compound & space group & system & theory & remark & result \\
\hline
a-HfO$_2$ (6.7 OH/nm²) & - & F atom (bonded to C, and to Hf of the surface) of intact adsorbed CF2, coverage 0.84 per nm² & r2SCAN+rVV10 & one small patch, and a learned potential made the glass; partly dissociated, with a bond stretched by over 18%; at best metastable, as a reacted form is lower; a bond of the surface opens & F–C bond length 1.54 Å; bond length between adsorbate F and surface Hf 2.29 Å; height above the topmost non-hydrogen atom of the adsorbate-free surface -1.4 Å \\
C & Fd-3m & F on C's site, charge -1, C3v symmetry & RPBE at r2SCAN's lattice & - & F–C bond length at the defect 1.344 Å \\